DFT results

Calculations on a surface Al atom (bonded to 4 O and F, and to F of the adsorbate; 1.8 Å below the adsorbate-free surface's top heavy atom) beside intact adsorbed NF3 on F/a-Al2O3 at 7.2 F atoms nm⁻² (coverage 0.90 × 10¹⁴ cm⁻²) with PBEsol ΔSCF on r2SCAN+rVV10 geometries (remark: its lab check passed, but had no case like this; one small patch, and a learned potential made the glass; the surface is metastable, as it has a lower form; partly dissociated, with a bond stretched by over 18%; at best metastable, as a reacted form is lower) yield an Al 2p3/2 CLS relative to the substrate component of 0.81 eV.

Calculations on an Al atom (bonded to C and 2 Cl, and to 2 Ru and Al of the surface) of intact adsorbed AlMeCl2 on pristine RuAl(110) (coverage 1.00 × 10¹⁴ cm⁻²) with PBEsol ΔSCF on r2SCAN+rVV10 geometries (remark: its lab check passed, but had no case like this; at best metastable, as a reacted form is lower) yield an Al 2p3/2 CLS relative to the substrate component of 1.48 eV.